DFT results

- CaFe2O4 (space group P1, #1): HSE06 calculated band gap 3.20 eV; vs experiment: CaFe2O4 (orthorhombic, Pnma): band gap 1.9 eV
- Fe5La4Ru (space group C2/m, #12): r²SCAN density 7.27 g/cm³, energy above competing phases 215 meV/atom, cohesive energy 4.44 eV/atom, states at Fermi level 0.66 per eV per atom
- CoInZn2 (space group Pnma, #62): r²SCAN largest atomic moment 1.14 μB, magnetisation 0.00 T, size of the spin polarisation at Fermi level 0.00 %, lead of parallel spins over the best other order -19 meV per magnetic atom
- Be2N2Zn (space group R-3m, #166): r²SCAN volume 8.9 Å³/atom
- PbTiO4 (space group Pc): r²SCAN+rVV10 volume 11.7 Å³/atom
- (100)-oriented O4V3 surface (space group I4_132, #214): r²SCAN ionization energy 3.17 eV
- Sr2Fe3As2O2 (space group I4/mmm): r²SCAN volume 16.9 Å³/atom
- MnFe3ScIn3O12 (space group Pmma): r²SCAN+U+rVV10 density 5.77 g/cm³, energy above competing phases 29 meV/atom